Simulation summary

NiRu, film, in (110) orientation,, about 9 Å thick ({100} on the underlying cubic axes), with W for the outermost Ru by PBE => mean distance to the nearest neighbour 2.537 Å, height between the outermost atoms 7.348 Å, distance from a replaced site to the nearest atom of the rest of the film 2.540 Å